First-principles data

Task: estimate the rev-vdW-DF2 result for the reaction Ni(CH2CHCH2)(Cp)* → Ni(cyclo[CCHCHCHCH])(CH2CHCH2)* + H* on Al/Ni-terminated NiAl(110) precovered with 12.8 Al per nm² (supercell area of 0.94 nm²) (remark: the surface itself rearranges; a lower path, on which other bonds change too, may exist).
Answer: C-H bond length in the transition state (breaking bond) 1.37 angstrom, TS imaginary mode frequency with a frozen slab (absolute value) 932 1/cm and ΔE_ZPE‡ for the forward reaction -0.17 eV

Q: What does rev-vdW-DF2 give for CH3N(CH2)CH3(ads) → CH3N(CH)CH3(ads) + H(ads) on RuAl(110) with mixed Al/Ru termination?
A: The C-H bond length in the transition state (breaking bond) is 1.54 angstrom, the TS imaginary mode frequency with a frozen slab (absolute value) is 819 1/cm, the Q_ads^TS (Bader, net) is -0.40 e and the ΔE_ZPE‡ for the forward reaction is -0.13 eV.

Q: What does rev-vdW-DF2 give for the reaction Ir(MeCp)(cod)* → Ir(cyclo[CCH2CH2CHCHCH2CH2CH])(MeCp)* + H* on Ir(211) precovered with 5.5 H per nm² (1.82 nm² cell, cod: 1,5-cyclooctadiene) (remark: the barrier may be far too high, as the path may not begin at the reactant's lowest pose)?
A: The C-H bond length in the transition state (breaking bond) is 1.40 angstrom, the TS imaginary mode frequency with a frozen slab (absolute value) is 737 1/cm, the Q_ads^TS (Bader, net) is -0.15 e and the ΔE_ZPE‡ for the forward reaction is -0.19 eV.

Q: What does rev-vdW-DF2 give for the CH3CH* → CH3C* + H* step on the (001) face of Al/Cu-terminated η2-CuAl, indexed with b < c < a?
A: The C-H bond length in the transition state (breaking bond) is 1.81 angstrom, the TS imaginary mode frequency with a frozen slab (absolute value) is 803 1/cm, the Q_ads^TS (Bader, net) is -1.52 e and the ΔE_ZPE‡ for the forward reaction is -0.15 eV.